Compound & Space group & Case & Functional & Remark & Result \\
\hline
SnSe (tin selenide) & - & 2D sheet, biaxial strain ε_∥ = +1.2% & HSE06@PBE & - & electron affinity 3.32 eV \\
GeHf5N8 & #216 & - & PET-OMAD-S (machine-learned potential) & - & longitudinal wave velocity of the polycrystalline aggregate 5.860 km/s; speed of sound (shear waves, polycrystal) 3.108 km/s; Debye temperature (elastic) 445.7 K \\
ordered Cs0.2Na0.8 & #71 & - & RPBE & doubtful & total DOS at the Fermi energy 0.578 states/eV per atom \\
W2TiVO8 (tungsten titanium vanadium oxide) & #71 & - & PBE & not the ground state & bulk modulus B 220 GPa \\